* DyGa3Ge3 (R3, rhombohedral), temperature: 300: a constant relaxation time in r2SCAN Seebeck coefficient without doping at 300 K -28 μV/K